Simulation summary

r2SCAN on HSE06 geometries gives a complex of substitutional vanadium on the Si site and a vacant Si site in 4H-CSi (4H polytype, charge -2, spin 1/2, on the hexagonal site of Si and the quasi-cubic site of Si, about C1 symmetry, nucleus: C with 4 Si at 1.88 to 1.91 Å, 2.93 Å from the atom with the most spin) (remark: the ground state is unsure; in a test radical the isotropic part was over 25% off the all-electron value) a ¹³C isotropic hyperfine parameter a$_{iso}$ of 16.9 MHz and a ¹³C anisotropic hyperfine parameter b (A∥ = a + 2b) of 5.91 MHz.
r2SCAN on HSE06 geometries predicts that $\mathrm{Zn_{C}}$ in cubic diamond (C) (charge 0, spin 1, about C2v symmetry, nucleus: C with 4 C at 1.53 to 1.55 Å, 2.34 Å from the atom with the most spin, mean of 6 alike) (remark: in a test radical the isotropic part was over 25% off the all-electron value) has a ¹³C isotropic hyperfine parameter a$_{iso}$ of 14.6 MHz and a ¹³C anisotropic hyperfine parameter b (A∥ = a + 2b) of 2.74 MHz.